hafnium carbide (HfC), film, in (110) orientation,, approximately 14 Å thick; DFT (PBEsol) (remark: doubtful); density of electronic states g(E) within roughly 0.2 eV on either side of the Fermi level: 0.310 states/eV per atom
F5H3Sr4 (#215); r2SCAN meta-GGA; directionally averaged hole effective mass (harmonic mean): 4.787 m0; polycrystalline shear modulus in the Voigt-Reuss-Hill approximation: 33.16 GPa; Young's modulus (Voigt–Reuss–Hill average): 83.93 GPa; highest zone-center phonon frequency of the computed cell: 917.3 cm-1; formation energy referenced to the Fm-3m phases of SrF2 and SrH2: 2.932 meV atom⁻¹; ν_VRH: 0.266
BiI6Sb, 2D slab; r2SCAN meta-GGA; valence band maximum below the vacuum level: 6.48 eV
bct Si (#139); r2SCAN meta-GGA; directionally averaged hole effective mass (harmonic mean): 0.258 m0 [lab value: Si (phase not stated): hole mass = 0.16 m_e (smallest effective mass)]